Computed values

Technetium replacing hafnium in baddeleyite-type hafnium(IV) oxide (charge 0, spin 3/2, about C1 symmetry, nucleus: O with 1 Tc at 1.93 Å and 2 Hf at 2.06 to 2.16 Å, 1.93 Å from the atom with the most spin) was studied in HSE06 hybrid DFT, where its N_p↑ − N_p↓ in the atom's PAW sphere equals 0.063 electrons.
Within r2SCAN+rVV10, α-cristobalite SiO₂(101) in reconstructed form, with surface NH₂, after adsorption of 3.7 HF per nm² (1.63 nm² cell) (remark: the surface is metastable, as it has a lower form) is found to have an E_HOMO of the slab's top half (vs. vacuum level) of -5.75 eV and a LUMO energy of the top half of the slab with respect to the vacuum level of -0.62 eV.
Within r2SCAN meta-GGA, an O atom (bonded to 3 In and 1 Ga; 3.21 Å from the defect) at interstitial H (charge -1; as H on metal; nearest metals In at 1.8 Å, Zn at 2.5 Å, Ga at 2.9 Å, In at 3.1 Å and Ga at 3.1 Å) in a-InGaZnO₄ (cooling rate 3 K/ps) (remark: such values missed their lab check; a learned potential made the glass; usually not the lowest form at this charge; includes a lasting rearrangement of the glass) is found to have a nuclear quadrupole coupling constant C_Q of ¹⁷O of 2.21 MHz and a quadrupolar asymmetry of 0.78.
The boron–yttrium complex (B_{Al}–Y_{Al}) in wurtzite AlN (charge -1, spin 1/2, about Cs symmetry, nucleus: N with 1 B at 1.52 Å, 2 Al at 1.86 Å and 1 Y at 2.17 Å, 1.52 Å from the atom with the most spin) was studied in DD-PBE0 on HSE06 geometries, where its isotropic ¹⁴N hfcc equals 2.82 MHz, its ¹⁴N anisotropic hyperfine constant b (A∥ = a + 2b) equals 2.41 MHz and its local spin population from Voronoi analysis equals 0.048 electrons.
Cu_Si at the 30° Shockley partial in cubic Si (Fd3̄m, No. 227) (Burgers vector 1/6⟨112⟩, line along ⟨110⟩, glide plane (111), core structure: glide set, with its core atoms paired along the line, one defect per 15.4 Å of line) was studied in dielectric-dependent r2SCAN hybrid on r2SCAN geometries (remark: the same calculation in r2SCAN missed its lab check), where its binding energy to the dislocation in charge state -1 (positive = attractive) equals 1.40 eV.